{"compound": "Ru₂Pt", "space_group": "Immm, orthorhombic", "system": "(001) facet, thickness t = 16.5 Å", "method": "LDA", "theoretical electronic band gap [eV]": 0.00}
{"compound": "LaCoO₃", "space_group": "R-3c, rhombohedral", "system": "(11-20) facet, thickness t = 10.8 Å", "method": "GGA-PBEsol", "theoretical electronic band gap [eV]": 0.00, "experimental value": "bulk LaCoO3 (perovskite, R-3c): band gap = 0.5 eV (low-spin state, t2g to eg gap)"}
{"compound": "TiBiSc₂O₆", "space_group": "R3, rhombohedral", "method": "GGA-PBEsol", "remark": "doubtful: the gap is so narrow that the bands may be crossed or inverted", "theoretical electronic band gap [eV]": 0.05}
{"compound": "L12 AuCu3", "space_group": "Pm-3m", "method": "r²SCAN", "theoretical electronic band gap [eV]": 0.00, "experimental value": "band gap = 0 eV (a metal, no gap)"}
{"compound": "ScInAlN₃", "space_group": "P3m1, trigonal", "system": "(11-20) facet, thickness t = 9.4 Å", "method": "GGA-PBEsol", "theoretical electronic band gap [eV]": 0.40}
{"compound": "HfTeF₂", "space_group": "P4/mmm, tetragonal", "method": "HSE06", "theoretical electronic band gap [eV]": 0.62}
{"compound": "ordered Cd₀.₅Zn₀.₅Te", "space_group": "I-42d, tetragonal", "method": "GLLB-SC", "theoretical electronic band gap [eV]": 1.44}
{"compound": "wurtzite ZnSe", "space_group": "P63mc", "system": "(10-10) surface, 3.4 Å film", "method": "HSE06@PBE", "theoretical electronic band gap [eV]": 3.30, "experimental value": "bulk ZnSe (wurtzite, P63mc): band gap = 2.8 eV"}